Computed values

## ferroelectric orthorhombic hafnium dioxide, zirconium–zirconium complex (Zr_Hf–Zr_Hf), charge -1, spin 1/2, about C1 symmetry, nucleus: O with 2 Hf at 2.01 to 2.08 Å and 1 Zr at 2.19 Å, 3.58 Å from the atom with the most spin
hybrid DFT (HSE06) results
remark: the electron may be partly the host's own
¹⁷O A-tensor eigenvalue of smallest magnitude: -12.0 MHz
¹⁷O principal hyperfine coupling constant (middle by magnitude): -12.0 MHz
largest-magnitude principal value of the ¹⁷O hyperfine tensor: -25.2 MHz
core spin-polarisation contribution to A_iso(¹⁷O): 2.97 MHz

## α-Al2O3 (space group R-3c), La on Al's site next to interstitial O, charge -1, spin 1/2, about C1 symmetry, nucleus: O with 3 Al at 1.79 to 1.86 Å and 1 La at 2.55 Å, 2.13 Å from the atom with the most spin
hybrid DFT (HSE06) results
remark: this charge is never the stable one
¹⁷O A-tensor eigenvalue of smallest magnitude: -14.9 MHz
¹⁷O principal hyperfine coupling constant (middle by magnitude): -15.0 MHz
largest-magnitude principal value of the ¹⁷O hyperfine tensor: -43.1 MHz
core spin-polarisation contribution to A_iso(¹⁷O): 7.33 MHz

## rutile GeO2 (space group P42/mnm), Ga on Ge's site next to Ga on Ge's site, charge 0, spin 1, about Cs symmetry, nucleus: O with 2 Ge at 1.96 to 2.02 Å and 1 Ga at 2.08 Å, 3.0 Å from the atom with the most spin
hybrid DFT (HSE06) results
¹⁷O A-tensor eigenvalue of smallest magnitude: 35.5 MHz
¹⁷O principal hyperfine coupling constant (middle by magnitude): 36.3 MHz
largest-magnitude principal value of the ¹⁷O hyperfine tensor: -154 MHz
core spin-polarisation contribution to A_iso(¹⁷O): 54.2 MHz